Calculated properties

Calculations on a neutral V-on-Au antisite in Nb2VAu2 in I4/mmm (25-atom cell) with r2SCAN yield an average outward relaxation of the first-neighbor shell around the defect of -0.031 angstrom and a greatest distance moved by any host atom of 0.095 angstrom.
With HSE06, we obtain for the (001) surface of TiNi4P2 in P42/mnm (5.3 Å film) a D(E) averaged from about 0.2 eV below to about 0.2 eV above E_F of 0.582 states/eV per atom.
Calculations on Al3Ni2CoHf3 in P-62m, #189 with HSE06 yield an average volume per atom of 15.4 Å³/atom.
With LDA, we obtain for GeC3 in P-4m2 (remark: doubtful: the cell and its end members may not have kept one structure) a mixing enthalpy (reference states: C and Ge, both in space group Fd-3m) of 807.2 meV per atom.
With r2SCAN, we obtain for Cd2ZnSeTe2 in I-4m2 an average volume per atom of 30.8 Å³/atom.
With PBEsol, we obtain for In2Au4Sb in R-3m, #166 a lowest optical phonon frequency at Γ (imaginary shown as negative) of 39.82 1/cm.
With PBEsol+DMFT, we obtain for the (11-20) face of InNi2Co2Sb in P-6m2, #187 (d_slab = 6.4 Å) (remark: not the ground state) a max. long-lived d moment (PM state) of 1.416 μB, a largest instantaneous d-shell moment m_inst of 1.769 μB and a quasiparticle mass renormalization of 3.148.
With r2SCAN, we obtain for the (11-20) face of Ag2Pd7 in P-31m, #162 (d_slab = 9.6 Å) an average nearest-neighbour interatomic distance of 2.713 angstrom, a slab thickness between the outermost nuclei of 8.468 angstrom and a shortest interatomic contact of 2.679 angstrom.
Calculations on PbN3Br in Pnma, #62 with PBEsol yield a reciprocal of the direction-averaged inverse hole effective mass of 0.710 m_e, a Hill-averaged shear modulus G_H of 16.29 GPa, a Young's modulus (Voigt–Reuss–Hill average) of 41.71 GPa, a Poisson's ratio from the Hill-averaged bulk and shear moduli of 0.280 and an aggregate compressional wave velocity V_P of 3.002 km/s.
Calculations on the (110) face of PdPt8 in I4/mmm, #139 (d_slab = 5.9 Å) with PBEsol yield a D(E) averaged from about 0.2 eV below to about 0.2 eV above E_F of 1.906 states/eV per atom.
Calculations on Ni_{Fe}[0] (next to 6 Ni and 6 Pt) in Ni5Pt4Fe3 in P-4m2, #115 (48-atom supercell, referenced to the pure elements) with PET-OMat-S (machine-learned potential) yield a formation enthalpy of 0.40 eV.
Calculations on Bi2Ni3Te2 in C2/m, #12 with PBEsol yield a theoretical bandgap of 0.00 eV.